First-principles data

ordered Al0.5In0.5 (P4/mmm); DFT-PBEsol; in-plane ρλ product: 6.162 10⁻¹⁶ Ω m²; c-axis resistivity–mean free path product: 5.075 10⁻¹⁶ Ω m²